At the PBEsol level, Ba2WO3F4 in Cc shows a mean distance from Ba to its 10 nearest neighbours of 2.798 Å.